Simulation summary

Within r²SCAN, the (C_O + Sc_Hf) complex in monoclinic HfO2 in P21/c (most stable geometry for each charge state) (remark: not checked against measurements) is found to have a lowest of the three principal elastic dipole components, charge +3, Fermi level pinned to the VBM (positive = lattice dilation) of 0.0 eV, a middle eigenvalue of the elastic dipole tensor, charge state +3, EF at the valence band maximum (positive for lattice expansion) of 8.6 eV and a most positive principal value of the elastic dipole tensor for charge state +3, Fermi level pinned at the VBM (positive for an expansive defect) of 10.7 eV.

F on O's site next to Ti on Mg's site in MgO in Fm-3m (in its lowest form at each charge) was studied in r²SCAN (remark: the supercell may bias an open shell's anisotropy; not checked against measurements), where its P_min (q = 0), lowest principal value of the elastic dipole tensor Pij (P > 0 for expansion) equals 4.2 eV, its intermediate eigenvalue of the elastic dipole tensor in charge state 0 (positive for lattice expansion) equals 8.7 eV and its highest principal component of the elastic dipole tensor, P_max (charge state 0, positive for expansion of the host) equals 13.4 eV.

Ge on Si's site next to P on Si's site in beta-Si3N4 in P63/m (in its lowest form at each charge) was studied in DD-r2SCAN (remark: not checked against measurements), where its lowest of the three principal elastic dipole components, charge -1, Fermi level pinned to the VBM (positive = lattice dilation) equals 0.7 eV, its middle eigenvalue of the elastic dipole tensor, charge state -1, EF at the valence band maximum (positive for lattice expansion) equals 10.1 eV and its most positive principal value of the elastic dipole tensor for charge state -1, Fermi level pinned at the VBM (positive for an expansive defect) equals 17.2 eV.

Within DD-r2SCAN, the (C_As + Si_Al) complex in zinc-blende AlAs in F-43m (most stable geometry for each charge state) (remark: not checked against measurements) is found to have a P_min (q = 0), lowest principal value of the elastic dipole tensor Pij (P > 0 for expansion) of -17.9 eV, an intermediate eigenvalue of the elastic dipole tensor in charge state 0 (positive for lattice expansion) of -16.4 eV and a highest principal component of the elastic dipole tensor, P_max (charge state 0, positive for expansion of the host) of -16.4 eV.

Within DD-r2SCAN, Y on Zr's site next to interstitial H in HfZrO4 in Pc (an ordered alloy, in its lowest form at each charge) (remark: not checked against measurements) is found to have a lowest of the three principal elastic dipole components, charge -2, Fermi level pinned to the VBM (positive = lattice dilation) of 4.7 eV, a middle eigenvalue of the elastic dipole tensor, charge state -2, EF at the valence band maximum (positive for lattice expansion) of 11.7 eV and a most positive principal value of the elastic dipole tensor for charge state -2, Fermi level pinned at the VBM (positive for an expansive defect) of 23.4 eV.

Al_i in quartz-type GeO2 (in the most stable geometry along its diffusion pathway) was studied in r²SCAN (remark: not checked against measurements), where its lowest of the three principal elastic dipole components, charge +1, Fermi level pinned to the VBM (positive = lattice dilation) equals 5.1 eV, its middle eigenvalue of the elastic dipole tensor, charge state +1, EF at the valence band maximum (positive for lattice expansion) equals 6.2 eV and its most positive principal value of the elastic dipole tensor for charge state +1, Fermi level pinned at the VBM (positive for an expansive defect) equals 9.1 eV.

Within DD-r2SCAN, the (S_Si + Se_Si) complex in c-Si (most stable geometry for each charge state) is found to have a lowest of the three principal elastic dipole components, charge +2, Fermi level pinned to the VBM (positive = lattice dilation) of -2.1 eV, a middle eigenvalue of the elastic dipole tensor, charge state +2, EF at the valence band maximum (positive for lattice expansion) of -2.1 eV and a most positive principal value of the elastic dipole tensor for charge state +2, Fermi level pinned at the VBM (positive for an expansive defect) of 15.9 eV.

The (Nb_Zr + Y_Zr) complex in monoclinic ZrO2 in P21/c (most stable geometry for each charge state) was studied in r²SCAN (remark: not checked against measurements), where its P_min (q = 0), lowest principal value of the elastic dipole tensor Pij (P > 0 for expansion) equals 0.6 eV, its intermediate eigenvalue of the elastic dipole tensor in charge state 0 (positive for lattice expansion) equals 2.5 eV and its highest principal component of the elastic dipole tensor, P_max (charge state 0, positive for expansion of the host) equals 5.2 eV.